* NH2(a) → NH(a) + H(a) on the Ir(111) facet: harmonic transition-state theory on rev-vdW-DF2 (remark: this method missed its lab check on barriers) log10 of the forward rate constant in s⁻¹ (200 °C) 3.8, log10 of the forward rate constant in s⁻¹ (300 °C) 5.5, log10 of the forward rate constant in s⁻¹ (400 °C) 6.7, log10 of the backward rate constant in s⁻¹ (300 °C, per site at unit coverages) 2.3
* isolated N⁰–Sb⁰ atom pair, state: lowest found, energy reference: free atoms: scalar-relativistic Hartree-Fock (remark: not checked against measurements) interaction energy (0.45 Å apart) 1021.3 eV, interaction energy (0.5 Å apart) 759.2 eV, interaction energy (0.6 Å apart) 431.0 eV, interaction energy (0.7 Å apart) 256.4 eV, interaction energy (0.8 Å apart) 159.4 eV, interaction energy (0.9 Å apart) 103.0 eV
* low-density amorphous InGaZnO4 (5.53 g/cm³), O atom (bonded to 2 Ga; 3.32 Å from the defect) at interstitial H (charge -1; as a hydroxyl; nearest metals Zn at 2.4 Å, Zn at 2.6 Å, In at 2.8 Å, Zn at 3.2 Å and In at 3.3 Å): LAK on r²SCAN geometries (remark: such values missed their lab check; a learned potential made the glass; metals trap two of the electrons, and in HSE06 such forms are almost never as stable as charge +1; the sign means little, as η is near 1) quadrupole coupling C_Q of ¹⁷O 4.71 MHz
* 5-layer stack of WSe2 in AbA BcB CbC BaB AbA stacking, stacking listed bottom to top, anions in uppercase: rev-vdW-DF2 with spin-orbit coupling (remark: not checked against measurements) valence band maximum relative to the vacuum above (at Γ) -5.067 eV, share of the valence band maximum on layer 1 from the bottom 2 %, share of the valence band maximum on layer 2 from the bottom 13 %, share of the valence band maximum on layer 3 from the bottom 33 %, share of the valence band maximum on layer 4 from the bottom 41 %, share of the valence band maximum on layer 5 from the bottom 12 %
* gaseous CoH2F, name: fluorodihydridocobalt: ωB97X-D3(BJ) (remark: a ground state's spin is unsure; a species has a lower, rearranged form) Hirshfeld charge on the Co atom 0.33 e, Hirshfeld charge on each H atom -0.03 e, Hirshfeld charge on the F atom -0.27 e
* one Ga atom on free-standing pristine monolayer 1H-MoS2: HSE06+rVV10 on r²SCAN+rVV10 geometries (remark: not checked against measurements) barrier to pass through the sheet from where it lands 4.73 eV
* Si(111), with one H on each top Si atom, etch step (*Si)GeHF2 + H2O(g) → *SiH + GeHF2(OH)(g) (H2O breaking the last Ge-Si back bond), 1.15 nm² cell: RPBE//r²SCAN+rVV10 (remark: not checked against measurements) adsorption energy before reaction (negative if bound) 0.13 eV, reaction energy (from the separated reactants to the separated products) -0.04 eV, reaction energy (from the separated reactants to the adsorbed products, before desorption) 0.11 eV, desorption energy of the gaseous product -0.15 eV
* beta-Si3N4 [P63/m], Ge on Si's site next to a vacancy of N, charge 0, spin 1/2, on the N site with 3 Si at a mean 1.73 Å, about Cs symmetry, nucleus: Si with 3 N at 1.71 to 1.73 Å, 3.25 Å from the atom with the most spin: HSE06 (remark: the isotropic part lacks core polarization) principal ²⁹Si hyperfine value (smallest in size) -351 MHz, principal ²⁹Si hyperfine value (middle in size) -353 MHz, principal ²⁹Si hyperfine value (largest in size) -437 MHz
* alpha-Al2O3 [R-3c], interstitial O, charge 0, atom: O with 4 Al at 1.84 to 2.05 Å, 3.2 Å from the defect: r²SCAN ΔSCF (remark: such values missed their lab check) core-level O 1s binding-energy shift (relative to the perfect crystal) -0.19 eV, initial-state part of the O 1s shift (relative to the perfect crystal) -0.15 eV, final-state (screening) part of the O 1s shift (relative to the perfect crystal) -0.04 eV
* the reaction RhCl(PF3)2* → RhCl(PF3)* + PF3* on Rh(111) precovered with 3.8 NH per nm², 1.57 nm² cell: harmonic transition-state theory on r²SCAN+rVV10//rev-vdW-DF2 (remark: the same calculation in rev-vdW-DF2 missed its lab check on clean surfaces' barriers; it may split as it lands; the slab's lower magnetic state isn't used; may be too fast, as any rise to the separated fragments isn't counted) log10 of the forward rate constant in s⁻¹ (200 °C) 10.8, log10 of the forward rate constant in s⁻¹ (300 °C) 11.1, log10 of the forward rate constant in s⁻¹ (400 °C) 11.3
* hcp Ru (10-13)[1-210] symmetrical tilt grain boundary containing B, interstitial, 4.5 solute atoms/nm²: r2SCAN shortest B-Ru distance 2.12 Å, Bader charge of the B solute -0.06 e, expansion normal to the boundary, relative to the clean one 0.13 Å
* Si-doped polar orthorhombic (Pca2_1) ZrO2 with Si on 6.25% of the cation sites and uncompensated vacancies on 1.56% of the O sites, zero stress, single Zr30Si2O63 SQS, homogeneous polarization switching via the tetragonal phase: LDA (remark: the same calculation in r2SCAN+rVV10 missed its lab check; real films switch at far lower fields) intrinsic coercive field from the path's steepest slope (forward) 24.3 MV/cm, intrinsic coercive field from the path's steepest slope (backward) 12.9 MV/cm
* gaseous BF3(OMe2)⁻, doublet, in loosely held pieces, anion of: (dimethyl ether)trifluoroboron: ωB97X-D3(BJ) shortest B-F distance 1.407 Å, B-O distance 1.459 Å
* α-PbO2 phase of TiO2 with 3 tellurium in place of titanium per 8 formula units, single quasirandom atomic arrangement, relaxed to σij = 0: PBEsol (remark: the same calculation in r2SCAN+rVV10 missed its lab check; the α-PbO2-type cell is partly reconstructed; these methods wrongly put other TiO2 phases below rutile; the α-PbO2-type cell's phonons weren't tested) energy relative to the rutile phase -13.6 meV per formula unit
* surface-bound MoO2Cl on silicon-terminated tetragonal MoSi2(112): detailed balance with unit sticking on RPBE//rev-vdW-DF2 (remark: the same calculation in rev-vdW-DF2 missed its lab check on binding energies; the surface itself rearranges) log10 of the desorption rate constant in s⁻¹ (200 °C) -18.1, log10 of the desorption rate constant in s⁻¹ (300 °C) -11.7, log10 of the desorption rate constant in s⁻¹ (400 °C) -7.2
* atomic Cl adsorbed on hydroxylated monoclinic HfO2(-111), with 2.3 terminal OH, 2.3 bridging OH and 2.3 H2O per nm², adsorbate density 0.76 nm^-2: r²SCAN+rVV10 shortest bond from adsorbate Cl to surface Hf 2.59 Å, shortest hydrogen bond (O-H···Cl, from the surface's H to the acceptor) 2.29 Å
* rhombohedral BaTiO3 [R3m], F on O's site: DD-RSH-CAM (remark: this method missed its lab check on levels) emission width at 300 K (hole capture at charge 0) 0.83 eV
* IrAl [Pm-3m], suspended (110)-oriented film, 0.64 nm in thickness,, 3-monolayer film, J ∥ [001], 300 K: RPBE on rescaled r²SCAN geometries (remark: not checked against measurements) ballistic conductance per width 8.64 G₀/nm, ballistic conductance per cross-sectional area 1.04 ×10¹⁵ S/m², ratio to the bulk's ballistic conductance per area 3.02, ratio to the bulk's conductivity (at the same constant relaxation time) 2.52
* wurtzite Al0.75Sc0.25N with Mg on 4.17% of the cation sites and Si on 4.17% of the cation sites, stress-free, one quasi-random Al32Sc12Si2Mg2N48 cell: LDA (remark: the same calculation in HSE06 missed its lab check) calculated band gap (counting any defect levels) 3.1 eV
* amorphous In-Zn-O with In:Zn = 1:3, 81 O atoms, pristine structure from quench run 1: r2SCAN (remark: not checked against measurements; a learned potential made the glass) standard deviation over atoms of the initial-state O 1s shift 0.26 eV, lowest initial-state O 1s binding-energy shift (relative to their mean) -0.76 eV, highest initial-state O 1s binding-energy shift (relative to their mean) 0.66 eV
* initially clean monoclinic ZrO2(-111) with 5.3 HCl per nm² adsorbed, surface unit cell of 1.33 nm²: rev-vdW-DF2//r²SCAN+rVV10 (remark: a rebuilt layer, which a real surface needn't reach) shift of the vacuum level from the unmodified surface (against the potential deep in the slab) 1.03 eV
* wurtzite gallium nitride, B–vacancy defect pair (B_Ga–V_Ga), charge -3, atom: B with 4 N at 1.50 to 1.72 Å, part of the defect: r²SCAN ΔSCF (remark: such values missed their lab check, which had only other elements) core-level B 1s binding-energy shift (relative to B on Ga's site at charge 0) -1.48 eV, initial-state part of the B 1s shift (relative to B on Ga's site at charge 0) -1.52 eV, final-state (screening) part of the B 1s shift (relative to B on Ga's site at charge 0) 0.04 eV
* CaCu2P2 [I4/mmm], at the r2SCAN equilibrium geometry: LAK product ρλ of resistivity and mean free path (constant mean free path, along a) 38.3 ×10⁻¹⁶ Ω m², product ρλ of resistivity and mean free path (constant mean free path, along c) 31.2 ×10⁻¹⁶ Ω m², product ρλ of resistivity and mean free path (constant mean free path, from the conductivity's mean over directions) 35.6 ×10⁻¹⁶ Ω m²
* Si2N2O (amorphous), reaction Si-O + NH3 → Si-NH2 + H-O of one molecule with one Si-O bond, precursor complex at one typical site, r(Si–O) = 1.61 Å, first shell of attacked Si: 3 O + 1 N, of leaving O: 2 Si, θ(Si–O–Si) = 122°: r²SCAN+rVV10 (remark: a learned potential made the glass; other bonds change too) Bader charge of the attacked Si 3.22 e, Bader charge of the leaving O -1.65 e, Bader charge of the molecule's N -1.40 e, Bader charge of the transferred H 0.45 e